Calculated properties

Formula	Case	Functional	Remark	Result
amorphous In-Zn oxide (In:Zn = 2:1)	Zn atom (neighbours O at 1.87, 1.95 and 2.16 Å; H at 1.60 Å; nearest metal Zn at 2.61 Å; 1.6 Å from the defect) at an O vacancy holding two H (charge 0; as two H on metals; the missing O was bonded to 1 In and 2 Zn; nearest metals Zn at 2.0 Å, In at 2.1 Å, Zn at 2.3 Å, In at 3.4 Å and In at 3.4 Å)	LAK on r2SCAN geometries	such values missed their lab check; a learned potential made the glass	C_Q(⁶⁷Zn) -31.7 MHz; EFG tensor asymmetry 0.59
amorphous indium gallium zinc oxide with an atomic ratio of In:Ga:Zn = 5:1:3	Zn atom (bonded to 5 O; 3.98 Å from the defect) at an O vacancy (charge 0; the missing O was bonded to 2 In and 2 Zn; nearest metals Zn at 1.5 Å, In at 1.9 Å, In at 2.0 Å, Zn at 2.9 Å and Zn at 3.5 Å)	r2SCAN meta-GGA	such values missed their lab check; a learned potential made the glass; the structure isn't a minimum in HSE06	C_Q(⁶⁷Zn) -16.5 MHz; EFG tensor asymmetry 0.37
amorphous In-Zn-O with In:Zn = 1:3	Zn atom (bonded to 5 O; 3.93 Å from the defect) at interstitial H (charge +1; as a hydroxyl; nearest metals Zn at 2.2 Å, Zn at 2.3 Å, Zn at 2.5 Å, Zn at 2.7 Å and Zn at 2.7 Å)	HSE06 on r2SCAN geometries	such values missed their lab check; a learned potential made the glass	C_Q(⁶⁷Zn) -7.6 MHz
amorphous In-Zn oxide (In:Zn = 1:2)	Zn atom (bonded to 5 O; 3.51 Å from the defect) at an O vacancy holding one H (charge -1; as H on metal; the missing O was bonded to 2 In and 2 Zn; nearest metals Zn at 1.9 Å, In at 1.9 Å, Zn at 2.4 Å, In at 2.6 Å and Zn at 3.0 Å)	HSE06 on r2SCAN geometries	such values missed their lab check; a learned potential made the glass; it may ionize in a larger cell; metals trap two of the electrons, and in HSE06 such forms are almost never as stable as charge +1	C_Q(⁶⁷Zn) -16.3 MHz
amorphous Ga-Zn oxide (Ga:Zn = 1:2)	Zn atom (bonded to 4 O; 3.88 Å from the defect) at an O vacancy (charge 0; the missing O was bonded to 1 Ga and 3 Zn; nearest metals Zn at 1.7 Å, Zn at 1.8 Å, Zn at 1.9 Å, Ga at 3.0 Å and Zn at 3.2 Å)	LAK on r2SCAN geometries	such values missed their lab check; a learned potential made the glass; includes a lasting rearrangement of the glass	C_Q(⁶⁷Zn) -18.3 MHz
amorphous indium gallium zinc oxide with an atomic ratio of In:Ga:Zn = 1:1:2	Zn atom (bonded to 4 O; 3.33 Å from the defect) at an O vacancy (charge +2; the missing O was bonded to 1 In, 1 Ga and 1 Zn; nearest metals In at 2.2 Å, Ga at 2.3 Å, Zn at 2.4 Å, Zn at 3.2 Å and Zn at 3.3 Å)	r2SCAN meta-GGA	such values missed their lab check; a learned potential made the glass	C_Q(⁶⁷Zn) -12.7 MHz; EFG tensor asymmetry 0.87
amorphous indium gallium zinc oxide with an atomic ratio of In:Ga:Zn = 1:2:1	Zn atom (bonded to 4 O; 3.63 Å from the defect) at interstitial H (charge -1; as H on metal; nearest metals In at 1.7 Å, Ga at 2.5 Å, Ga at 3.1 Å, Ga at 3.1 Å and In at 3.2 Å)	HSE06 on r2SCAN geometries	such values missed their lab check; a learned potential made the glass; usually not the lowest form at this charge	C_Q(⁶⁷Zn) -26.3 MHz
amorphous In-Zn oxide (In:Zn = 1:5)	Zn atom (bonded to 5 O at 1.97 to 2.26 Å), defect-free, quenched sample 5	LAK on r2SCAN geometries	such values missed their lab check; a learned potential made the glass	C_Q(⁶⁷Zn) -18.4 MHz